First-principles data

According to DFT-HSE06, the (11-20) surface of Sr3SSe2 in P-3m1 (10.8 Å film) has a calculated band gap of 2.61 eV.
According to DFT-PBEsol, the Y-Ti-Pt compound YTiPt in P-62m has a calculated band gap of 0.00 eV.
According to DFT-HSE06, the tin cadmium mercury sulfide Sn2CdHgS4 in P2/m has a calculated band gap of 0.00 eV.
According to DFT-PBEsol, the Hg4ZnSe4Te(010) surface in Imm2 (8.7 Å thick) has a calculated band gap of 0.49 eV.
At the HISS level, a (010)-oriented surface of magnesium zinc oxide Mg2ZnO3 in Ama2 (11.9 Å thick) shows a calculated band gap of 4.53 eV.
According to DFT-r2SCAN, the titanium silicide Ti5Si in Cmmm has a calculated band gap of 0.00 eV.
At the DFT-PBEsol level, a (001)-cut slab of silver iron oxide AgFeO2 (roughly 10 angstroms thick, using the ordered phase's crystallographic axes, outermost silver atoms replaced by sodium) shows a calculated band gap of 0.00 eV.
At the rev-vdW-DF2 level, As9Se2S4 in P-1 shows a calculated band gap of 0.00 eV.
According to DFT-HSE06, the Ti-Au compound Ti3Au4 in I4/mmm has a calculated band gap of 0.00 eV.
According to DFT-PBEsol, a (110)-oriented surface of Y-Au compound YAu4 in C2/m (10.6 Å thick) has a calculated band gap of 0.00 eV.
According to DFT-HSE06, the wurtzite-stannite Cu2CdGeSe4(110) surface (10.4 Å thick) has a calculated band gap of 1.72 eV. In experiments on bulk Cu2CdGeSe4 (wurtz-stannite, Pmn21), the band gap is 1.2 eV (300 K, direct).
At the DFT-HSE06 level, the Ag-Rh-Co-Al compound AgRh5Co6Al4 in Cm shows a calculated band gap of 0.00 eV.
According to WC, CoV in Pm-3m has a calculated band gap of 0.00 eV.
According to DFT-r2SCAN, the (10-10) surface of TiNb2Zn6 in P6/mmm (12.6 Å film) has a calculated band gap of 0.00 eV.
According to DFT-HSE06, Ba3MgO in Pm-3m has a calculated band gap of 0.00 eV.
According to DFT-PBEsol, Zn4Si3GeAs8 in C2 has a calculated band gap of 0.00 eV.
At the DFT-PBEsol level, a (100) film of Nb8V2Mo (about 8 Å thick (on the ordered crystal's own axes), with W for the outermost V) shows a calculated band gap of 0.00 eV.
According to HSE06+D3, YFBr2 in Immm has a calculated band gap of 4.91 eV.
According to DFT-HSE06, Sc3Ru2Pt in P4/mmm has a calculated band gap of 0.00 eV.
According to SG4, a (100)-oriented surface of Pt-Al compound Pt8Al in I4/mmm (4.1 Å thick) has a calculated band gap of 0.00 eV.
According to PBEsol+SOC, a (110)-oriented surface of americium phosphide AmP in Fm-3m (8.0 Å thick) has a calculated band gap of 0.00 eV.
According to DD-r²SCANH, H3SeBr in R3m has a calculated band gap of 6.12 eV.
According to DFT-HSE06, the (11-20) surface of Co2PdNi in P-6m2 (5.1 Å film) has a calculated band gap of 0.00 eV.
According to r²SCAN+SOC, the scandium zirconium nitride ScZr2N3 in P-3m1 has a calculated band gap of 0.00 eV.
According to DFT-PBEsol, a (010)-oriented surface of zirconium titanium carbide Zr2Ti2C3 in C2/m (6.5 Å thick) has a calculated band gap of 0.00 eV.
According to DFT-PBEsol, the Cd4ZnSeTe4(010) surface in Cm (8.9 Å thick) has a calculated band gap of 1.47 eV.
According to HISS, a (010)-cut slab of Ru-Ga-Al compound Ru3Ga2Al (approx. thickness: 13 Å, orientation: {110} (parent cubic basis), substitution: Si for outermost Ga) has a calculated band gap of 0.00 eV.
According to DFT-HSE06, NdSF in P4/nmm has a calculated band gap of 2.09 eV. When it is measured, the optical gap is 2.6 eV (tetragonal, PbFCl type, diffuse reflectance).
At the DFT-r2SCAN level, Ba2PdPH in P21/m shows a calculated band gap of 0.41 eV.
According to DFT-HSE06, a (100)-oriented surface of Ti-Pd compound Ti5Pd in Cmmm (4.4 Å thick) has a calculated band gap of 0.00 eV.
At the HISS level, a (11-20)-oriented surface of yttrium nickel zinc oxide Y2NiZnO6 in R-3 (10.9 Å thick) shows a calculated band gap of 2.63 eV.
According to DFT-HSE06, Sn4SiGe3 in P3m1 (remark: doubtful) has a calculated band gap of 0.22 eV.